HISS run on In vacancy near the Al₂O₃/As-terminated In₀.₅Ga₀.₅As(001) interface, depth 8.4 Å in In₀.₅Ga₀.₅As from interface 2, the lower (001) In₀.₅Ga₀.₅As face, As-terminated, in contact with Al₂O₃, bonded to 4 As (remark: one site in one model; the defect moves or rebonds away from this site; not converged with the cell's size; the same calculation in HSE06 missed its lab check) finished: (+3/+1) charge transition level above the VBM of In₀.₅Ga₀.₅As = 0.26 eV, (+1/-2) charge transition level above the VBM of In₀.₅Ga₀.₅As = 0.56 eV